Nb6GaSn (Amm2) | r2SCAN | interband ε2 (3 eV): 21 | interband ε2 (5 eV): 12
Sc5HfN5 (C2/m) | r2SCAN | shear modulus: 146 GPa | Young's modulus: 350 GPa | Poisson ratio: 0.20 | density: 5.71 g/cm³ | hydrostatic bulk modulus: 193 GPa | universal anisotropy index: 0.01
InAlCrF6 (C2, No. 5) | r2SCAN+U | electron mass (along b): 7.2 m_e | electron mass (at 16° from [101]): 12 m_e | electron mass (at 12° from [10−1]): 18 m_e
Zr2Rh4Pd2B (I4/mmm, No. 139) | r2SCAN | elastic constant (C11): 360 GPa | elastic constant (C12): 127 GPa | elastic constant (C13): 170 GPa | elastic constant (C33): 320 GPa | elastic constant (C44): 87.8 GPa | elastic constant (C66): 73.2 GPa
Hf6InGa (P4/mmm, No. 123) | r2SCAN | states at the Fermi level per eV per atom of its element (Hf 5d): 0.76 | states at the Fermi level per eV per atom of its element (In 5s): 0.019 | states at the Fermi level per eV per atom of its element (In 5p): 0.27 | states at the Fermi level per eV per atom of its element (Ga 4s): 0.022 | states at the Fermi level per eV per atom of its element (Ga 4p): 0.24
MnCu4Zn5 (P4/mmm, No. 123) | r2SCAN | volume: 12.8 Å³/atom
Bi3SeCl7 (P3m1, No. 156) | r2SCAN+rVV10 shifted to the HSE06 gap | onset of direct absorption at 1 per μm: 3.55 eV | calculated onset above band gap: 0.33 eV | onset of direct absorption at 10 per μm: 3.80 eV | direct absorption at 589 nm: 0.00 per μm | efficiency of an ideal solar cell 0.5 μm thick by direct absorption: 0.9 %
NiGaCrO4 (P4_122, No. 91) | r2SCAN+U | largest spin moment within a sphere: 2.43 μB | best other order less best altermagnet: -3.0 meV per magnetic atom